- Sc4Ir3 (R-3m), -1% uniaxial strain along [11-20]: r2SCAN meta-GGA volume 19 Å³ per atom
- Na3Mg4Y (P4/mmm, tetragonal): PBEsol+SOC density of states within about 0.2 eV of the Fermi level 0.689 states/eV per atom
- BiSbSeTe2 (R3m, rhombohedral): r2SCAN+D3(BJ) lattice constant a 4.253 Å, lattice constant c 60.83 Å, density 6.951 g/cm³, mean distance to the nearest neighbour 2.998 Å
- Hf5RhNi4 (P4/mmm, tetragonal): MACE-MPA-0 (machine-learned potential) elastic constant C44 42.08 GPa, Poisson's ratio (Hill average) 0.372, longitudinal speed of sound in a polycrystal 3.982 km/s, transverse speed of sound in a polycrystal 1.795 km/s, elastic Debye temperature 237.0 K
- ZrCoNiZn (F222, orthorhombic), biaxially strained by -1.5% in the (110) plane: DFT-LDA computed band gap 0.0 eV
- scandium sesquiselenide (Sc2Se3) (Fddd, orthorhombic), uniaxially strained by +3% along [001]: DFT (PBEsol) volume 24 Å³ per atom
- SnTiSSe3 (Pm, monoclinic): rev-vdW-DF2 volume 24 Å³ per atom
- R-diniobium pentoxide (C2/m, monoclinic), biaxially strained by +2% in the (010) plane: HSE06 hybrid DFT computed smallest direct gap 4.451 eV, hole mass (harmonic mean over directions) 1.924 m_e, energy relative to the unstrained cell 8.289 meV/atom, mean in-plane stress, positive in tension 4.750 GPa [experiment: unstrained Nb2O5 (orthorhombic, Pbam): band gap 3.5 eV]